RPBE ΔSCF on r2SCAN+rVV10 geometries run on TiN(111), with a full layer of NH in the places of the next N, N atom (in C6H18N3Ti; bonded to 2 H and Ti) of the adsorbed product of the step N-Ti(NEtMe)3* + NH3 → N-Ti(NH2)(NEtMe)2* + HNEtMe (earlier: Ti(NEtMe)4 binds at N-H and loses NEtMe as HNEtMe), coverage 1.08 per nm² (remark: its lab check passed, but had no case like this; an idealized termination; the product may have lower forms; the hole is probably overscreened in this small cell) finished: N 1s BE (vs. E_F, one-point calibration to experiment) = 397.58 eV, N 1s binding energy shift relative to the substrate peak = 0.36 eV